First-principles data

Within PBE0-D3(BJ)//ωB97X-D3(BJ), the reactant complex of the gas-phase abstraction Ru(PhEt)(chd) + CH3 → Ru(cyclo[CH2CHCHCHCHCH])(PhEt) + CH4 (doublet; PhEt: ethylbenzene, chd: 1,3-cyclohexadiene) (remark: not checked against measurements) is found to have an enthalpy relative to the separated reactants at 298 K of -5.1 kJ/mol.

Within PBE0-D3(BJ)//ωB97X-D3(BJ), the product complex of the gas-phase ligand exchange Al(CH3CH(CH3)O)(CH3)2 + SiH2Cl2 → Al(CH3)2Cl + SiH2ClOCH(CH3)2 (spin-zero state) (remark: not checked against measurements) is found to have an enthalpy relative to the separated reactants at 298 K of -121.4 kJ/mol.

Within r2SCAN-D4//ωB97X-D3(BJ), the reactant complex of the gas-phase oxidative addition RhCp + CH3OH → RhH(CH3O)Cp (triplet) (remark: not checked against measurements) is found to have an enthalpy relative to the separated reactants at 298 K of -79.4 kJ/mol.

Within PBE0-D3(BJ)//ωB97X-D3(BJ), the reactant complex (RC) for HfCl4 + Si(CH3)(OSiH3)3 → Hf(CH3)Cl3 + SiCl(OSiH3)3 in the gas phase (singlet; second reactant: a molecular model of a methyl; surface modeled: a low-k organosilicate) (remark: not checked against measurements) is found to have an enthalpy relative to the separated reactants at 298 K of -49.4 kJ/mol.

an intermediate in the gas-phase formation of ZrClF3 and AlCl2F from ZrF4 and AlCl3 via ligand exchange (singlet, both breaking and forming bonds present) was studied in PBE0-D3(BJ)//ωB97X-D3(BJ) (remark: not checked against measurements), where its enthalpy relative to the separated reactants at 298 K equals -123.6 kJ/mol.

the reactant complex for gas-phase abstraction from MoO2Br2 by SiCl3 to give MoO2Br and SiBrCl3 (S = 1/2) was studied in r2SCAN-D4//ωB97X-D3(BJ) (remark: not checked against measurements), where its enthalpy relative to the separated reactants at 298 K equals -14.5 kJ/mol.

Within PBE0-D3(BJ)//ωB97X-D3(BJ), an intermediate of the gas-phase ligand exchange Pt(CH3)3Cp + AlH3 → PtH(CH3)3 + AlH2Cp (singlet, with both the old and the new bonds) (remark: not checked against measurements) is found to have an enthalpy relative to the separated reactants at 298 K of -139.6 kJ/mol.

Within r2SCAN-D4//ωB97X-D3(BJ), the reactant complex of the gas-phase abstraction Ru(cymene)(tmm) + OH → Ru(cyclo[C(CH(CH2)(CH3))CHCHC(CH3)CHCH])(tmm) + H2O (doublet; cymene: p-cymene, tmm: trimethylenemethane) (remark: not checked against measurements) is found to have an enthalpy relative to the separated reactants at 298 K of -139.6 kJ/mol.

the exit-channel complex of the gas-phase NbF5 + AlI3 → NbF4I + AlFI2 ligand exchange (spin-zero state) was studied in ωB97M-V//ωB97X-D3(BJ) (remark: not checked against measurements), where its enthalpy relative to the separated reactants at 298 K equals -118.5 kJ/mol.

the reactant complex of the gas-phase silylation TaF5 + SiH2Cl2 → Ta(SiHCl2)F4 + HF (singlet) was studied in PW6B95-D3(BJ)//ωB97X-D3(BJ) (remark: not checked against measurements), where its enthalpy relative to the separated reactants at 298 K equals -30.4 kJ/mol.

Within ωB97M-V//ωB97X-D3(BJ), the reactant complex of the gas-phase abstraction Pt(MeCp)(CH3)3 + H → Pt(MeCp)(CH2)(CH3)2 + H2 (doublet) (remark: not checked against measurements) is found to have an enthalpy relative to the separated reactants at 298 K of 1.1 kJ/mol.

Within PW6B95-D3(BJ)//ωB97X-D3(BJ), the product complex of the gas-phase reaction CoCp2 + Si(NH2)4 → Co(NHSi(NH2)3)Cp + CpH (doublet; second reactant: a molecular model of an amino group; surface modeled: silicon nitride) (remark: not checked against measurements) is found to have an enthalpy relative to the separated reactants at 298 K of 62.3 kJ/mol.

the complex of Ti(SiCl3)F3 with HF resulting from gas-phase silyl group transfer between TiF4 and SiHCl3 (spin-zero state) was studied in ωB97M-V//ωB97X-D3(BJ) (remark: not checked against measurements), where its enthalpy relative to the separated reactants at 298 K equals 156.3 kJ/mol.

Within PW6B95-D3(BJ)//ωB97X-D3(BJ), the reactant complex of the gas-phase reaction HfI4 + SiCl(OSiH3)3 → HfClI3 + SiI(OSiH3)3 (singlet; second reactant: a molecular model of a chloride; surface modeled: silica) (remark: not checked against measurements) is found to have an enthalpy relative to the separated reactants at 298 K of -54.6 kJ/mol.

the precursor complex for gas-phase formation of WH(O)(BH2O)Cl2 by addition of WO2Cl2 and BH3 (spin-zero state) was studied in ωB97M-V//ωB97X-D3(BJ) (remark: not checked against measurements), where its enthalpy relative to the separated reactants at 298 K equals -30.2 kJ/mol.

Within ωB97M-V//ωB97X-D3(BJ), the reactant complex of the gas-phase oxidative addition Pt(acac)2 + HCl → PtH(acac)2Cl (singlet; acac: acetylacetonate) (remark: not checked against measurements) is found to have an enthalpy relative to the separated reactants at 298 K of -28.9 kJ/mol.